DFT results

Formula, Symmetry, Method, Remark, Energy relative to the Pccn structure [meV/atom]
alpha-quartz SiO2, P3221, DFT (LDA), doubtful: it includes the strain energy of another functional's geometry, -29.30